anti-K2NiF4-type Ba4As2O by r²SCAN+rVV10 => bulk modulus 44 GPa
Sr6P3N (space group R-3c) by r²SCAN => bulk modulus 36 GPa
MgNi3P2 (space group No. 12) by PBEsol => bulk modulus 163 GPa
Fe21O23 (space group No. 1) by r²SCAN+U => bulk modulus 161 GPa
Ag8In7RhTe8Se8 (space group No. 5) by r²SCAN+rVV10 => bulk modulus 40 GPa
Sr7Nb6O21 (space group No. 148) by r²SCAN+rVV10 => bulk modulus 148 GPa
Cu8Ga7SbO16 (space group No. 12) by PBEsol => bulk modulus 156 GPa
Mg2Zn3 (space group No. 166) by r²SCAN => bulk modulus 68 GPa